- L11 NiCu (R-3m, no. 166): DFT (LDA) ⟨vF⟩ 3.554 10⁵ m/s
- CeCuBi (F-43m, no. 216): PBE+D4 ⟨vF⟩ 1.044 10⁵ m/s, largest single-site spin moment (m_max) 0.848 Bohr magnetons
- MgPb (Pmma, no. 51): r2SCAN+rVV10 ⟨vF⟩ 12.28 10⁵ m/s
- In2CO (R3m): DFT-PBEsol (remark: doubtful) ⟨vF⟩ 3.667 10⁵ m/s